{"formula": "SnSi2", "sg": "#156", "case": "point defect Al_{Si} (site 6 of 8), 1 in 32", "xc": "PBE+rVV10L", "remark": "doubtful: it includes the strain energy of another functional's geometry", "substitution energy E_sub [eV]": 0.06}